* Ba2Pd12Sn7 (P-3), 119Sn Mössbauer spectrum: r2SCAN mean isomer shift against CaSnO3 or SnO2 1.84 mm/s
* Se7 Sn4 U1 (Cm, no. 8), 119Sn Mössbauer effect: r2SCAN+rVV10 mean isomer shift against CaSnO3 or SnO2 3.14 mm/s
* Al2 La3 Sn3 (Cmcm, no. 63), 119Sn Mössbauer effect: r2SCAN mean isomer shift against CaSnO3 or SnO2 1.91 mm/s
* As2 Au1 Sn4 (P1̄, no. 2), 119Sn Mössbauer effect: r2SCAN+rVV10 mean isomer shift against CaSnO3 or SnO2 2.59 mm/s
* Sr2Ir2GaSn3 (Cm), 119Sn Mössbauer spectrum: r2SCAN mean isomer shift against CaSnO3 or SnO2 1.83 mm/s
* ordered SnAs₀.₈P₀.₂ (I4/mmm, no. 139), 119Sn Mössbauer effect: r2SCAN mean isomer shift against CaSnO3 or SnO2 2.52 mm/s
* C2 Hf3 Sc1 Sn2 (P3m1, no. 156), 119Sn Mössbauer effect: r2SCAN mean isomer shift against CaSnO3 or SnO2 2.07 mm/s
* Ba1 Ca1 Sn3 (Cmcm, no. 63), 119Sn Mössbauer effect: r2SCAN mean isomer shift against CaSnO3 or SnO2 2.21 mm/s
* Ru2 Sc1 Sn2 (Pmmn, no. 59), 119Sn Mössbauer effect: r2SCAN mean isomer shift against CaSnO3 or SnO2 1.60 mm/s
* Mg1 Sn1 Y1 (P6̄2m, no. 189), 119Sn Mössbauer effect: r2SCAN mean isomer shift against CaSnO3 or SnO2 1.77 mm/s
* Ni2 Sc4 Sn5 (P2/m, no. 10), 119Sn Mössbauer effect: r2SCAN mean isomer shift against CaSnO3 or SnO2 2.04 mm/s
* TiCu5Sn2 (P4/mmm), 119Sn Mössbauer spectrum: r2SCAN mean isomer shift against CaSnO3 or SnO2 1.41 mm/s
* Au2 Ba1 Sn2 (P4/nmm, no. 129), 119Sn Mössbauer effect: r2SCAN mean isomer shift against CaSnO3 or SnO2 2.09 mm/s
* La2Ag3ZnSn4 (P-4m2), 119Sn Mössbauer spectrum: r2SCAN mean isomer shift against CaSnO3 or SnO2 1.92 mm/s
* Ba4 O10 Sn3 (I4/mmm, no. 139), 119Sn Mössbauer effect: r2SCAN mean isomer shift against CaSnO3 or SnO2 0.09 mm/s
* Mo1 O6 Sn2 (P321, no. 150), 119Sn Mössbauer effect: r2SCAN mean isomer shift against CaSnO3 or SnO2 0.19 mm/s
* Br6 In1 Sn2 Tl1 (R3, no. 146), 119Sn Mössbauer effect: r2SCAN+rVV10 mean isomer shift against CaSnO3 or SnO2 3.78 mm/s
* Co2 La3 Sn4 (C2/m, no. 12), 119Sn Mössbauer effect: r2SCAN mean isomer shift against CaSnO3 or SnO2 1.92 mm/s
* Sc3NbSn2C2 (P3m1), 119Sn Mössbauer spectrum: r2SCAN mean isomer shift against CaSnO3 or SnO2 2.16 mm/s
* Mo1 Ni12 Sn3 (P4/mmm, no. 123), 119Sn Mössbauer effect: r2SCAN mean isomer shift against CaSnO3 or SnO2 1.36 mm/s
* Ir1 Sn3 Y3 (C2/m, no. 12), 119Sn Mössbauer effect: r2SCAN mean isomer shift against CaSnO3 or SnO2 1.78 mm/s
* F10 I6 Rb6 Sn5 (C2/m, no. 12), 119Sn Mössbauer effect: r2SCAN+rVV10 mean isomer shift against CaSnO3 or SnO2 3.42 mm/s
* Ac1 La1 Sn6 (P4/mmm, no. 123), 119Sn Mössbauer effect: r2SCAN mean isomer shift against CaSnO3 or SnO2 2.51 mm/s
* Co6 Dy3 Sn5 (Immm, no. 71), 119Sn Mössbauer effect: r2SCAN mean isomer shift against CaSnO3 or SnO2 1.70 mm/s
* Ga3Sn5F19 (I4cm), 119Sn Mössbauer spectrum: r2SCAN mean isomer shift against CaSnO3 or SnO2 4.10 mm/s
* Au3 Ba2 Pt1 Sn4 (P4̄m2, no. 115), 119Sn Mössbauer effect: r2SCAN mean isomer shift against CaSnO3 or SnO2 2.03 mm/s
* Pd15 Sn4 Ti1 (P4/mmm, no. 123), 119Sn Mössbauer effect: r2SCAN mean isomer shift against CaSnO3 or SnO2 1.70 mm/s
* Ba2 Pd1 Sn2 (C2/m, no. 12), 119Sn Mössbauer effect: r2SCAN mean isomer shift against CaSnO3 or SnO2 1.99 mm/s
* La2IrPd3Sn4 (P-4m2), 119Sn Mössbauer spectrum: r2SCAN mean isomer shift against CaSnO3 or SnO2 1.70 mm/s